Computed values

formula  symmetry  case  theory  DOS near EF (about ±0.4 eV) [states/eV per atom]
C54 TiSi2  Fddd, no. 70  point defect Si_Ti (q = 0), 36-site supercell  PBE  0.406